First-principles data

LaCoNiAs2 (P4/nmm)
functional: r2SCAN meta-GGA
E above hull: 44 meV atom⁻¹

CaAgIrF6 (P-31c)
functional: r2SCAN meta-GGA
Ir-site V_zz: -4.25 ×10²¹ V/m²
η_Q(Ir): 0.00
Ir quadrupolar coupling magnitude: 83.9 MHz
maximum iridium nuclear quadrupole resonance (NQR) frequency: 42.0 MHz

PrTe2Se (Cmcm)
functional: r2SCAN+rVV10
visible transmittance T_vis at a film thickness of 10 nm: 55 %

orthorhombic Ta3La2O8S2 (Pnnm, #58), N substitutional on O, 4g (0.13, 0.55, 0), in the defect's most favourable growth limit
functional: r2SCAN with HSE06 band edges
remark: further charges may be stable
charge-state -1 formation energy (E_F at the VB maximum): 0.99 eV

tetragonal Pt2Rh (I4/mmm, #139)
functional: r2SCAN meta-GGA
Weiss constant θ: 591 K

tetragonal Fe4Ge (I4/m, #87)
functional: r2SCAN + SOC
orbital contribution to the Fe magnetic moment with spins oriented along the c axis: 0.068 μ_B
Fe orbital moment for magnetization along the a axis: 0.058 μ_B

tetragonal Pt12CoMn3 (P4/mmm, #123)
functional: r2SCAN + SOC
orbital contribution to the Co magnetic moment with spins oriented along the c axis: 0.063 μ_B
Co orbital moment for magnetization along the a axis: 0.072 μ_B

tetragonal Au2IrSc3 (P4/mmm, #123)
functional: r2SCAN meta-GGA
Au quadrupolar coupling magnitude: 12.3 MHz
maximum gold nuclear quadrupole resonance (NQR) frequency: 6.17 MHz

monoclinic RhFeS4 (P2_1/c, #14)
functional: r2SCAN + SOC
orbital moment μ_L of Fe for spins parallel to [1 0 −0.79]: 0.010 μ_B
orbital moment μ_L of Rh for spins parallel to [1 0 −0.79]: 0.014 μ_B
m_orb(Rh) for M ∥ b: 0.018 μ_B

tetragonal IrFeKP2 (I-4m2, #119)
functional: r2SCAN meta-GGA
Ir-site V_zz: 18.6 ×10²¹ V/m²
η_Q(Ir): 0.02
Ir quadrupolar coupling magnitude: 366 MHz
maximum iridium nuclear quadrupole resonance (NQR) frequency: 183 MHz

orthorhombic Zn3Ag2Pt (Cmmm, #65)
functional: r2SCAN meta-GGA
Pt-site V_zz: -2.42 ×10²¹ V/m²
η_Q(Pt): 0.66

MgMnF4 (Cmmm)
functional: r2SCAN + SOC
orbital contribution to the Mn magnetic moment with spins oriented along the c axis: 0.002 μ_B
m_orb(Mn) for M ∥ b: 0.002 μ_B